According to hybrid DFT (HSE06), the (0 0 1) GaAgOS surface [P2_1/c, No. 14] (14.6 Å slab) has an ionization energy of 6.8 eV. At the hybrid DFT (HSE06) level, sulfur incorporated on the chlorine sublattice in Cs2SeF2Cl4 [I4/mmm, No. 139] (on 1 of 16 sublattice sites) shows a unit-cell parameter a of 7.280 Å, a c-axis length of 10.51 Å, a mean shortest interatomic distance from the doping site of 2.223 Å and a volumetric strain based on volume per atom of 1.308 %. At the hybrid DFT (HSE06) level, HgCd2Te3 [Cc, No. 9] shows a calculated largest gap near EF of 0.949 eV and a calculated ε(lowest unoccupied) − ε(highest occupied) of 0.949 eV. At the PET-OMAD-S+D3(BJ) (machine-learned potential) level, an ultrathin sheet of GaInS2Se [Cmc2_1, No. 36] (thickness of 2 layers) shows a cleavage energy of 0.5 J m⁻². At the r2SCAN+rVV10 level, the (1 1 1) Zn2Ni6N surface [Fm-3m, No. 225] (4.2 Å slab) shows a vacuum work function of 5.3 eV. At the hybrid DFT (HSE06) level, Zr4N3 [P-1] shows a D(E) averaged from about 0.4 eV below to about 0.4 eV above EF of 0.306 states/eV per atom. According to PET-OMat-S (machine-learned potential), the (1 1 0) Ru3TaSi2 surface [P4/mmm, No. 123] (8.2 Å slab) has a surface energy per unit area of 2.0 J m⁻². At the hybrid DFT (HSE06) level, antimony incorporated on the germanium sublattice in Sc2MgGeO6 [R3, No. 146] (25% Sb substitution) shows a calculated largest gap near EF of 3.433 eV, a calculated ε(lowest unoccupied) − ε(highest occupied) of 1.290 eV, a total magnetization of the cell of 1 μ_B and a largest local spin magnetic moment μ_spin of 0.207 μ_B. According to MACE-MPA-0 (machine-learned potential), InMgAg2Sr12 [Cmmm, No. 65] has a volume of 44 Å³/atom. At the DFT (PBEsol) level, IrCuS2 [P2/m, No. 10] shows a D(E) averaged from about 0.2 eV below to about 0.2 eV above EF of 0.129 states/eV per atom. At the DFT (r2SCAN) level, Nb7B6S [P-1, No. 2] (widely separated impurity pair) (remark: doubtful) shows an E(pair) − E(isolated defects) of 0.131 eV. According to DFT (r2SCAN), the (1 1 0) Mo13V2 surface [P-1, No. 2] (8.3 Å slab) has a surface energy per unit area of 3.5 J m⁻². At the hybrid DFT (HSE06) level, the (1 1 0) BiCu3Se4 surface [Pmn2_1, No. 31] (10.4 Å slab) (remark: doubtful: it includes the strain energy of another functional's geometry) shows a surface energy per unit area of 0.3 J m⁻². At the DFT (r2SCAN) level, chromium incorporated on the vanadium sublattice in VTi5N3 [Cmmm, No. 65] (on 1 of 4 sublattice sites) shows a unit-cell parameter a of 6.968 Å, a lattice parameter b of 20.58 Å, a c-axis length of 3.004 Å, an average distance from the impurity site to the 3 nearest atoms of 2.024 Å and a volumetric strain based on volume per atom of 0.067 %. According to optPBE-vdW, a neutral interstitial hydrogen atom in SnGe5Si8 [R3m, No. 160] (relative to the pure elements, supercell of 42 atoms) (remark: doubtful: it includes the strain energy of another functional's geometry) has an E_f of 1.3 eV. According to hybrid DFT (HSE06), the (110) surface of Y5Au4Al [P4/mmm] (5.0 Å film) has a vacuum work function of 3.3 eV.